Simulation summary

- amorphous-phase InGaZnO$_4$, O atom (bonded to 4 In; 3.67 Å from the defect) at an O vacancy holding one H (charge -1; as H on metal; the missing O was bonded to 2 Ga and 1 Zn; nearest metals In at 2.0 Å, In at 2.1 Å, In at 2.4 Å, Ga at 2.8 Å and Ga at 3.5 Å): r²SCAN (remark: not checked against measurements; a learned potential made the glass; it may ionize in a larger cell; metals trap two of the electrons, and in HSE06 such forms are almost never as stable as charge +1; without the cell's charged background, about 0.2 eV higher per unit of positive charge; with the core hole its sign may differ) initial-state O 1s binding energy relative to the average for oxygen in the defect-free film 0.14 eV, initial-state chemical shift of the O 1s XPS binding energy from the same atom's defect-free value 0.13 eV
- amorphous In-Ga-Zn oxide (In:Ga:Zn = 4:1:1), O atom (bonded to 2 In and 2 Zn; 3.32 Å from the defect) at an O vacancy (charge +2; the missing O was bonded to 3 In and 1 Ga; nearest metals In at 2.2 Å, In at 2.4 Å, Ga at 2.6 Å, In at 2.8 Å and In at 3.8 Å): r²SCAN (remark: not checked against measurements; a learned potential made the glass; without the cell's charged background, about 0.2 eV higher per unit of positive charge; with the core hole its sign may differ) initial-state O 1s binding energy relative to the average for oxygen in the defect-free film 0.21 eV, initial-state chemical shift of the O 1s XPS binding energy from the same atom's defect-free value 0.17 eV